We ran PBEsol (partly with r²SCAN force constants) + T-matrix and Boltzmann transport on Nb replacing Al in alpha-alumina [#167] (charge state -1, 3 unpaired electrons, free-carrier scattering neglected, defect concentration 1 × 10²⁰ cm⁻³, directionally averaged) (remark: the same calculation in r2SCAN missed its lab check on dopants that give free carriers; the defect's scattering is probably a little low; leaves out scattering by the defect's spin or reorientation) and found that its decrease in the lattice contribution to the thermal conductivity at 300 K is 29 % and its defect contribution to the thermal resistivity at 300 K is 11 m K/kW.